At the HSE06 level, interstitial-type O defect near the boundary of non-crystalline HfO$_2$ on non-crystalline SiO$_2$ (5.0 Å into the amorphous SiO2 from interface 1, bonded to 1 O + 1 Si at charge 0, bonded to 2 Si at charge -2) (remark: one site in one model; shallow levels aren't counted) shows a q(E$_F$ = E$_{VBM}$), a-HfO$_2$ of 0.00 e and an equilibrium charge state at E$_F$ = E$_C$ in a-HfO$_2$ of -2 e.